First-principles data

* ZrGe2 (Cmcm): r²SCAN CIELAB lightness L* 79, color coordinate a* 1, b* coordinate in CIELAB colour space 1, CIE 1976 a,b chroma 2
* Y$_2$Pd$_4$Ga$_3$Al intermetallic (P$\bar{4}$m2, No. 115): r²SCAN CIELAB lightness L* 80, color coordinate a* 5, b* coordinate in CIELAB colour space 17, CIE 1976 a,b chroma 18